Simulation summary

zircon-type hafnium(IV) silicate, fluorine replacing oxygen next to the hydrogen interstitial (F(O)–H(i)), charge -1, spin 1/2, about C1 symmetry, nucleus: F with 1 Si at 1.98 Å, 1 H at 2.03 Å and 2 Hf at 2.25 to 2.26 Å, part of the defect, 2.26 Å from the atom with the most spin by PBEsol on HSE06 geometries (remark: this charge is never the stable one) -> net spin on the atom (in its Voronoi cell) 0.029 electrons